First-principles data

Crystal & Case & Functional & Result \\
\hline
aqueous species Cd(C2H3O2)(H2O)6⁺ & pentagonal bipyramidal, singlet, ligand bound by 1 carboxyl O; ligand, in any protonation state: acetate & ωB97M-V/SMD//B3LYP-D4 with no outer waters & Cd IAO atomic charge 1.58 e; intrinsic atomic orbital charge on the acetate ligand -0.77 e; average IAO charge per water ligand 0.03 e; charge of the most positive hydrogen atom in the intrinsic atomic orbital basis 0.432 e \\
aqueous species CdF(H2O)5⁺ & octahedral, singlet & ωB97M-V/SMD//B3LYP-D4 with no outer waters & Cd IAO atomic charge 1.60 e; F ligand charge (IAO) -0.89 e; average IAO charge per water ligand 0.06 e; charge of the most positive hydrogen atom in the intrinsic atomic orbital basis 0.430 e \\